CsRbPdSi2 (space group P3m1) by DFT-LDA -> theoretical band gap 0.35 eV
PbMoO4 (space group No. 88), at 16 GPa by r2SCAN meta-GGA -> a 5.258 angstrom, c-axis lattice parameter 11.13 angstrom, calculated density 7.924 g/cc, average distance from each atom to its closest neighbor 1.885 angstrom, average distance from the Pb site to its 8 nearest neighbors 2.466 angstrom; vs experiment: PbMoO4 (I41/a) at ambient pressure: a = 5.41, c = 12.08 Å; PbMoO4 (scheelite, I41/a) at ambient pressure: density 6950 kg/m³ (298 K)
Rb3TaS4 (space group No. 217) by r2SCAN meta-GGA -> electron effective mass m* 0.94 m₀
Cr2Ir (space group No. 227), -0.5% biaxial strain in the (001) plane by r2SCAN meta-GGA -> density of states N(E) averaged over approximately EF ± 0.2 eV 0.675 states/eV per atom, strain energy per atom 0.957 meV/atom, average in-plane stress (σxx + σyy)/2 (tensile > 0) -2.560 GPa
Cd4SSe2Te (space group Amm2), at 8 GPa by TASK -> theoretical minimum direct band gap 1.647 eV
SnSe (space group Pm-3m) by MS2 (remark: doubtful) -> Fermi-surface average of vF 7.678 10⁵ m/s
La2Pt8NiPd (space group No. 194) by HSE06 hybrid DFT -> density of states N(E) averaged over approximately EF ± 0.4 eV 0.554 states/eV per atom
Zr2VAg (space group No. 123) by N12 (remark: without LO-TO splitting) -> highest Γ-point phonon frequency 254 cm-1